Computed values

| crystal | symmetry | system | functional | result |
|---|---|---|---|---|
| orthorhombic Ba₂ZnAs₂ | Ibam | - | an optimally tuned hybrid with spin-orbit coupling | computed VBM–CBM gap 1.30 eV |
| CaCu5-type YCu₅ | P6/mmm | - | r2SCAN | bulk modulus B 124 GPa |
| orthorhombic Cs₅GdS₄ | I222 | - | PBE | volume 46.2 A^3/atom |
| orthorhombic TlFeO₂ | Ima2 | transition: Néel | r²SCAN+U fit to orders | Curie–Weiss temperature Θ_CW from exchange parameters fitted to magnetic orderings -1284 K; spin-wave bandwidth from exchange constants fitted to magnetic orderings 124 meV; magnon velocity from energy mapping 39.8 km s⁻¹ |
| BaGeF6 | R-3m | - | r2SCAN | magnetic moment per atom 0.00 μB per atom |
| hedenbergite (CaFeSi₂O₆) | - | - | r²SCAN+U | magnetic moment per atom 0.00 μB per atom |
| orthorhombic Pb₃ZrF₁₀ | Cmcm | - | PBE0 | computed VBM–CBM gap 6.91 eV |
| MgGe(BO3)2 | R-3 | - | HSE06 | volume 8.7 A^3/atom |
| Pb2ScTaO6 | R3 | - | HSE06 | computed VBM–CBM gap 4.08 eV |
| monoclinic LiScBr₄ | P2 | - | DD-r²SCANH with spin-orbit coupling | computed VBM–CBM gap 5.10 eV |
| triclinic NaFe₂O₄ | P1̄ | - | r²SCAN+U | formation energy -1.58 eV atom⁻¹ |
| monoclinic Li₆Zr₂O₇ | C2/c | - | diffusion Monte Carlo on cohesion (with LDA's fixed nodes) | DMC cohesive energy 5.54 eV atom⁻¹ |